{"formula": "RuAl2", "sg": "I4/mmm", "case": "(100) surface, 12.5 Å film", "xc": "DFT-PBEsol", "surface energy σ [J m⁻²]": 2.71}
{"formula": "trigonal O2Sn", "sg": "P3121", "case": "(0001) surface plane, 8.5 Å film", "xc": "SevenNet-0 (machine-learned potential)", "surface energy σ [J m⁻²]": 0.43}
{"formula": "stishovite (SiO2)", "sg": "P42/mnm", "case": "(001) surface, 5.4 Å film", "expt.": "SiO2 (amorphous): mean surface energy = 0.259 J/m² (296 K, heat of solution)", "xc": "RPBE", "remark": "doubtful: it includes the strain energy of another functional's geometry", "surface energy σ [J m⁻²]": 0.65}
{"formula": "monoclinic Mg4PdZn", "sg": "C2/m", "case": "(100) surface plane, 5.0 Å film", "xc": "DFT-PBEsol", "remark": "doubtful: it includes the strain energy of another functional's geometry", "surface energy σ [J m⁻²]": 0.95}
{"formula": "hexagonal As3GaTi2", "sg": "P-6m2", "case": "(11-20) surface plane, 7.2 Å film", "xc": "DFT-PBE", "surface energy σ [J m⁻²]": 0.73}
{"formula": "tetragonal CoCuV", "sg": "I4mm", "case": "(100) surface plane, 7.5 Å film", "xc": "MACE-MPA-0 (machine-learned potential)", "surface energy σ [J m⁻²]": 2.24}
{"formula": "W", "case": "(110) surface plane, 17.9 Å film", "expt.": "W (Im-3m): mean surface energy = 2.9 J/m² (crystal-vapour)", "xc": "DFT-PBE", "remark": "doubtful: it includes the strain energy of another functional's geometry", "surface energy σ [J m⁻²]": 3.20}
{"formula": "rhombohedral GePt2SiTi2", "sg": "R3m", "case": "(11-20) surface plane, 6.2 Å film", "xc": "DFT-r2SCAN", "surface energy σ [J m⁻²]": 2.21}
{"formula": "wurtzite AlSb", "case": "(11-20) surface plane, 10.9 Å film", "xc": "DFT-PBEsol", "surface energy σ [J m⁻²]": 0.57}
{"formula": "tetragonal MoNb", "sg": "I41/amd", "case": "(110) surface plane, 9.0 Å film", "xc": "DFT (LDA)", "surface energy σ [J m⁻²]": 2.90}
{"formula": "Mg2Y Laves phase", "case": "(10-10) surface plane, 15.6 Å film", "xc": "DFT-PBEsol", "surface energy σ [J m⁻²]": 0.96}
{"formula": "trigonal As2GaIn", "sg": "P3m1", "case": "(11-20) surface plane, 4.2 Å film", "xc": "DFT-PBE", "surface energy σ [J m⁻²]": 0.33}
{"formula": "tetragonal CoGeNiSi", "sg": "P4mm", "case": "(110) surface plane, 6.6 Å film", "xc": "DFT (LDA)", "surface energy σ [J m⁻²]": 1.34}
{"formula": "orthorhombic SiTi", "sg": "Cmmm", "case": "(100) surface plane, 10.9 Å film", "xc": "DFT-PBE", "surface energy σ [J m⁻²]": 1.58}
{"formula": "rock-salt BaS", "sg": "Fm-3m", "case": "(110) surface, 11.4 Å film", "xc": "PBE+D3(BJ)", "remark": "doubtful: it includes the strain energy of another functional's geometry", "surface energy σ [J m⁻²]": 0.87}
{"formula": "rhombohedral LaOF", "sg": "R-3m", "case": "(0001) surface, 13.4 Å film", "xc": "PW91", "remark": "doubtful: it includes the strain energy of another functional's geometry", "surface energy σ [J m⁻²]": 0.79}